- monoclinic NaOH, (010) face, slab thickness = 8.4 Å: PBE+D3(BJ) electron affinity χ 1.53 eV
- GaNO₄ (I4̄), (100) face, slab thickness = 4.5 Å: GGA-PBEsol electron affinity χ 4.60 eV
- GeTe, two-dimensional crystal: vdW-DF-cx electron affinity χ 3.52 eV
- Bi₂O₂Te, film with its surfaces parallel to the (101) planes, with a thickness of about 8 Å, orientation given in the ordered crystal's own axes: PBEsol+D3(BJ) electron affinity χ 3.19 eV
- cubic K2SiF6 (Fm-3m), (110) surface, 5.7 Å film: HSE06@PBE electron affinity χ 1.16 eV
- GeSe, As substituting for Se in a sheet, under -1% of biaxial strain in its plane, 1 in 16: GGA-PBE (remark: doubtful) electron affinity χ 4.71 eV
- hexagonal GaS, two-dimensional crystal, thickness of 2 layers: PBEsol+D3 electron affinity χ 3.85 eV
- PbSnSSe (R3m), (112̄0) face, slab thickness = 8.4 Å: revPBE electron affinity χ 3.40 eV